First-principles data

the reaction ScHBr2* → ScBr2* + H* on Al/Sc-terminated Al3Sc(111) was studied in rev-vdW-DF2, where its Sc-H distance in the transition state (breaking bond) equals 2.76 Å, its magnitude of the transition state's imaginary frequency (rigid slab) equals 415 cm-1, its net Bader charge on the adsorbate in the transition state equals -0.75 e and its zero-point correction to the forward barrier equals -0.03 eV.